Simulation summary

We ran LDA on InGa5P2As4 in Pm (remark: doubtful: it includes the strain energy of another functional's geometry) and found that its heat of formation is -0.30 eV per atom. When Cs2TeBrF6 in Fm-3m is calculated with PBEsol, the heat of formation is -2.06 eV per atom.